Calculated properties

InAlP2:Zn (P-4m2, [Zn] = 3.4×10²⁰ cm⁻³, 3.12% of In sites), ordered alloy, periodic array of neutral dopants, at the undoped r2SCAN lattice, no spin-orbit coupling by r2SCAN (remark: not checked against measurements) -> theoretical intrinsic band gap of the host material 1.920 eV
GaN (P63mc) with Sb on 2.78% of the N sites (1.2×10²¹ cm⁻³), periodic array of neutral dopants, at the undoped r2SCAN lattice, no spin-orbit coupling by r2SCAN (remark: not checked against measurements) -> theoretical intrinsic band gap of the host material 2.327 eV
indium-doped CdTe (F-43m) with a dopant concentration of 2.3×10²⁰ atoms/cm³ (1.56% of the cadmium replaced), periodic array of neutral dopants, at the undoped r2SCAN+rVV10 lattice, no spin-orbit coupling by TASK on r2SCAN geometries (remark: not checked against measurements) -> theoretical intrinsic band gap of the host material 1.981 eV
indium-doped GaP (F-43m) with a dopant concentration of 7.7×10²⁰ atoms/cm³ (3.12% of the gallium replaced), periodic array of neutral dopants, at the undoped r2SCAN lattice, no spin-orbit coupling by r2SCAN (remark: not checked against measurements) -> theoretical intrinsic band gap of the host material 1.850 eV, theoretical energy gap between the highest occupied and lowest unoccupied bands of the doped cell on the k-point mesh 1.849 eV
BAs (F-43m) with Be on 6.25% of the B sites (2.3×10²¹ cm⁻³), periodic array of neutral dopants, at the undoped r2SCAN lattice, no spin-orbit coupling by r2SCAN (remark: not checked against measurements) -> theoretical intrinsic band gap of the host material 1.364 eV
ZnSe (F-43m) with As on 1.56% of the Se sites (3.4×10²⁰ cm⁻³), periodic array of neutral dopants, at the undoped r2SCAN lattice, no spin-orbit coupling by r2SCAN (remark: not checked against measurements) -> theoretical intrinsic band gap of the host material 1.850 eV
P6_3mc GaN with a substitutional Zr_Ga concentration of 6.1×10²⁰ cm⁻³ (1.39% of Ga sites), periodic array of neutral dopants, at the undoped r2SCAN lattice, no spin-orbit coupling by TASK on r2SCAN geometries (remark: not checked against measurements) -> theoretical intrinsic band gap of the host material 2.982 eV
2H-MoTe2 (P63/mmc) doped on the Te site to I/(I + Te) = 6.25% (1.6×10²¹ cm⁻³), bulk layered crystal, periodic array of neutral dopants, at the undoped r2SCAN+rVV10 lattice, site symmetry 3m, no spin-orbit coupling by HSE06 on r2SCAN+rVV10 geometries (remark: not checked against measurements) -> theoretical intrinsic band gap of the host material 1.181 eV